- pair of neutral S and Hg atoms in vacuum, lowest electronic state obtained, classical binary collision, repulsive part of the potential only, sulfur on mercury at rest, incident energy in the lab frame: scalar-relativistic r2SCAN (remark: not checked against measurements) stopping cross section due to elastic nuclear collisions at 116 eV 116 eV Å², stopping cross section due to elastic nuclear collisions at 348 eV 218 eV Å², stopping cross section due to elastic nuclear collisions at 1160 eV 397 eV Å², stopping cross section due to elastic nuclear collisions at 3479 eV 606 eV Å²
- adsorbate-free Si-terminated Ge(001) surface with 2×1 periodicity, reaction Si2H6(g) → SiH3* + SiH3* (dissociative adsorption; the two halves go to the two atoms of one dimer) at whichever two nearby dimer atoms give the lowest path (bare Si and bare Si), A = 2.56 nm² per surface cell: rev-vdW-DF2//r2SCAN+rVV10 (remark: r2SCAN+rVV10 missed its lab check on barriers; a lower path may exist) energy barrier measured from the adsorbed state 0.69 eV, TS energy vs. separated reactants 0.15 eV, reverse barrier 2.45 eV, overall energy barrier (largest rise from any state to a later one) 0.69 eV
- pair of neutral Ar and Hg atoms in vacuum, lowest potential curve found, separated-atom asymptote set to zero: scalar-relativistic MP2 (remark: not checked against measurements) pair potential V(r) at r = 2.8 Å 0.305 eV, pair potential V(r) at r = 3 Å 0.129 eV, pair potential V(r) at r = 3.25 Å 0.024 eV, pair potential V(r) at r = 3.5 Å -0.016 eV
- zircon-type HfSiO4, point defect v_O, defect charge of +2: r²SCAN (remark: such values missed their lab check; the frozen core may make Si's shifts 10 to 20% too large) initial-state ΔBE(Si 2p) vs. defect-free crystal (single atom at r = 2.5 Å from defect center) 0.99 eV, initial-state ΔBE(Si 2p) vs. defect-free crystal (single atom at r = 3.3 Å from defect center) 0.66 eV, initial-state ΔBE(Si 2p) vs. defect-free crystal (single atom at r = 5.2 Å from defect center) 0.79 eV
- bare W(110), (cyclopentadienyl)tris(dimethylamido)hafnium adsorbed on a full inhibitor layer of 1,2,4-triazole (bound by triazole → C2H3N3*; 2.7 per nm²), less one molecule per cell,, 1.48 nm² cell: optB88-vdW//r2SCAN+rVV10 (remark: not checked against measurements) molecular ΔE_ads (negative for binding) -2.08 eV
- InGaZnO4 (space group P2/m), O_i–Si_Ga center, Ga and Zn ordered in rows, charge 0, spin 1/2, about C1 symmetry, nucleus: Si with 5 O at 1.70 to 1.74 Å, part of the defect, 1.7 Å from the atom with the most spin: r2SCAN on HSE06 geometries (remark: this charge is never the stable one) spin-up minus spin-down electron count in the atom's Voronoi cell -0.012 electrons
- surface step CCHC(C)O* + O* → CCC(C)O* + OH* on the (110) face of molybdenum: harmonic transition-state theory on optB88-vdW//rev-vdW-DF2 (remark: the same calculation in rev-vdW-DF2 missed its lab check on barriers) log10 of the forward rate constant in site⁻¹ s⁻¹ at 200 °C and unit coverages -8.9, log10 of the forward rate constant in site⁻¹ s⁻¹ at 300 °C and unit coverages -5.1, log10 of the forward rate constant in site⁻¹ s⁻¹ at 400 °C and unit coverages -2.3, log10 of the reverse rate constant in s⁻¹ at 300 °C, per site at unit coverages 5.6
- monoclinic (P21/c) ZrO2 with Ba on 3.12% of the cation sites and compensating vacancies on 1.56% of the O sites, clamped to the polar phase's (001) plane at -3% biaxial strain, in its own lowest orientation, one quasi-random Zr31BaO63 cell: DFT-LDA (remark: not checked against measurements) orientationally averaged static dielectric constant, clamped cell 18.7, static ε^S_33 in the film frame, long axis along the normal and twofold axis in the plane 16.4, average high-frequency dielectric constant ε_∞ 5.35, smallest eigenvalue of the static ε_r tensor at zero strain change 16.1, intermediate principal component of the static permittivity tensor (clamped) 19.5, largest principal static relative permittivity ε^S 20.5
- tetragonal (P42/nmc) Hf0.5Zr0.5O2 with uncompensated vacancies on 1.56% of the O sites, clamped to the polar phase's (111) plane at +2% biaxial strain, in its own lowest orientation, one quasi-random Hf16Zr16O63 cell: DFT-LDA (remark: not checked against measurements; the tetragonal cell is distorted, and is tetragonal only on average) calculated band gap (counting any defect levels) 1.18 eV
- In-Ga-Zn oxide (amorphous, 1:3:6 metal atomic ratio), In atom (bonded to 6 O; 3.81 Å from the defect) at an O vacancy (charge +2; the missing O was bonded to 2 Ga and 1 Zn; nearest metals Ga at 1.8 Å, Zn at 2.0 Å, Ga at 2.7 Å, Zn at 3.0 Å and Zn at 3.5 Å): HSE06 on r2SCAN geometries (remark: such values missed their lab check, which had only other elements; a learned potential made the glass; includes a lasting rearrangement of the glass) ¹¹⁵In nuclear quadrupole coupling constant (C_Q) -196 MHz
- gaseous ScI2(OH), name: hydroxodiiodoscandium: r2SCAN-D4//ωB97X-D3(BJ) (remark: not checked against measurements) first vertical ionization energy 8.97 eV, first adiabatic ionization energy (cation relaxes to a rearranged structure) 8.75 eV, adiabatic electron affinity (AEA) 1.57 eV
- SiCl2F2* → SiCl2F* + F* step on the Si-terminated RhSi(011) slab (MnP prototype, axes b < a < c): RPBE//rev-vdW-DF2 (remark: not checked against measurements) reaction energy E_rxn, non-interacting separate adsorbates -0.72 eV